{"compound": "Zr", "system": "(0001) film, about 13 Å thick, with Nb for the outermost Zr", "method": "BLYP", "density of states within about 0.2 eV of the Fermi level [states/eV per atom]": 1.816}
{"compound": "GaAlN2", "space_group": "P4/mmm", "system": "(110) surface, 6.2 Å film", "method": "DFT-PBEsol", "electron affinity [eV]": 3.92}
{"compound": "GaAl2N3", "space_group": "Cm", "system": "Si substituting for Ga (site 2 of 2), 1 in 6", "method": "DFT-PBE", "lattice constant a [Å]": 11.59, "lattice constant b [Å]": 3.158, "lattice constant c [Å]": 7.472, "mean distance from the doped site to its 4 nearest neighbours [Å]": 1.789, "change in volume per atom [%]": 0.046}
{"compound": "rhombohedral IrNi₃ intermetallic", "space_group": "R3̄m", "system": "(112̄0) face, slab thickness = 5.2 Å", "method": "optB88-vdW", "density of states within about 0.2 eV of the Fermi level [states/eV per atom]": 2.158, "spin polarisation near the Fermi level [%]": -52.75, "largest spin moment on one atom [μB]": 0.730}